Computed values

Within transition-state theory on rev-vdW-DF2//r²SCAN+rVV10, the reaction [C4H9S]* + Ru(tmm)(CO)3 → [C4H9S]Ru(tmm)(CO)2* + CO (Ru(tmm)(CO)3 = tricarbonyl(trimethylenemethane)ruthenium) at a full inhibitor layer of butanethiol (bound by BuSH + OH* → C4H9S* + H2O; 5.2 per nm²), less one molecule per cell, on amorphous InGaZnO4 with 6.9 OH/nm² (10 Pa gas pressure, 1.16 nm² cell) (remark: not checked against measurements; an unconfirmed saddle; one patch of a glass that a learned potential made; the slab has a lower form; with estimated vibrations) is found to have an Arrhenius activation energy of the reaction from the adsorbed state at 250 °C of 2.31 eV, a log10 of the first-order rate constant for reaction of the adsorbed species, in s⁻¹, at 250 °C of -9.4, a log10 of the rate constant of the reverse reaction in s⁻¹ at 250 °C of 9.7 and a log10 of the reactive sticking coefficient at 250 °C of -24.0.
Within rev-vdW-DF2//r²SCAN+rVV10, the reaction EtI → I* + C2H5* (EtI = iodoethane) on bare Ru(0001) surface (A = 1.01 nm² per cell) (remark: not checked against measurements) is found to have a reaction energy with the products still adsorbed, referenced to the separated reactants of -2.90 eV.
Within r2SCAN, (111) cleavage through a layer of substitutional In on Si sites in cubic Si [Fd-3m, No. 227] (1.95 In atoms/nm² (1 per 4 primitive surface cells), charge-neutral supercell, cleaved between atomic layers 2.36 Å apart) (remark: on a k-mesh that may miss the band edges) is found to have a calculated band gap at a rigid opening of 0.25 Å of 0.00 eV, a calculated band gap at a rigid opening of 0.45 Å of 0.00 eV, a calculated band gap at a rigid opening of 0.6 Å of 0.00 eV, a calculated band gap at a rigid opening of 0.65 Å of 0.00 eV, a calculated band gap at a rigid opening of 0.9 Å of 0.00 eV and a calculated band gap at a rigid opening of 1.4 Å of 0.00 eV.
an unsupported 8-cation-layer HfO2 (112) slab cleaved from the tetragonal P42/nmc phase (indices based on a 3.6 × 3.6 × 5.2 Å unit cell, +1.5% in-plane biaxial strain, no adsorbates) was studied in HSE06 on r²SCAN+rVV10 geometries (remark: not checked against measurements; it may have no barrier to the lower form; only metastable; the k-mesh can miss a band edge), where its E_vac − E_VBM at the surface with the higher E_vac equals 7.07 eV, its ionization potential (IP) at the face with the lower vacuum level equals 6.24 eV, its electron affinity of the surface with the higher vacuum level equals 2.27 eV, its EA (lower-vacuum-level face) equals 1.43 eV and its calculated electronic band gap (counting any surface states) equals 4.80 eV.